DFT results

Within MACE-MPA-0 (machine-learned potential), VGe2 (vanadium germanide) (P6_222, #180) is found to have a volume per atom of 14.6 Å³/atom.

Within DFT (PBEsol), Zr4C3 (zirconium carbide) (Cmmm, #65) is found to have a volume per atom of 14.5 Å³/atom.

Within SG4, Ti3TaMo8 intermetallic (Immm, #71) is found to have a volume per atom of 15.5 Å³/atom.

Mg4La2PtCu intermetallic (Amm2, #38) was studied in DFT (r2SCAN), where its volume per atom equals 23.4 Å³/atom.

Within MACE-MPA-0 (machine-learned potential), Ac4Cu3AgO4SeS3 (Cm, #8) is found to have a volume per atom of 19.5 Å³/atom.

Within SevenNet-0 (machine-learned potential), Zr6CO2 (P-31m, #162) is found to have a volume per atom of 16.6 Å³/atom.

Within DFT (r2SCAN), Pt5PdCo2Ni4 intermetallic (Imm2, #44) (remark: doubtful: the run may have ended in a false, metastable or unconverged electronic or spin state) is found to have a volume per atom of 13.2 Å³/atom.

Within DFT (PBEsol), TiTa (P4/mmm) is found to have a volume per atom of 17.1 Å³/atom.

Li6AsP (Amm2) was studied in SevenNet-0 (machine-learned potential), where its volume per atom equals 15.7 Å³/atom.

Within hybrid DFT (HSE06), Hf3Cr3AsP2 (P-62m, #189) is found to have a volume per atom of 14.5 Å³/atom.

Within rVV10, FeGeOSe (Pca2_1, #29) (remark: not the ground state) is found to have a volume per atom of 18.5 Å³/atom.

Fe5Co3Pd2 intermetallic (C2/m, #12) was studied in DFT (r2SCAN), where its volume per atom equals 12.4 Å³/atom.